DFT results

Formula & Symmetry & Method & Heat of formation [eV atom⁻¹] \\
\hline
hexagonal Al5Zr4B3 & P-6m2, #187 & LDA & -0.4 \\